monoclinic K3Fe2(PO4)3 in C2/c, no. 15 by r2SCAN+U -> E_f -2.38 eV atom⁻¹